DFT results

Mg2TiSiO6 [R3, rhombohedral], ε_[0001] = +3%, uniaxial; WC (remark: doubtful: it includes the strain energy of another functional's geometry); strain energy 11.90 meV per atom